Calculated properties

Q: What does ωB97M-V/SMD//B3LYP-D4 give for the aqueous oxidation of the Si-Si bond of SiHF2-SiH3 (a cluster model of silicon) by H2O2 (3 further explicit waters, etchant at 1 mol/L, multistep oxidation) (remark: this method missed its lab check)?
A: The Gibbs energy barrier at 25 °C (largest rise from the reactants or any minimum reached first) is 61.0 kJ/mol, the log10 of the Eyring rate per bond in s⁻¹ (25 °C, 1 mol/L of etchant) is 2.1 and the log10 of the second-order Eyring rate constant per bond in L mol⁻¹ s⁻¹ (25 °C, dilute limit) is 2.1.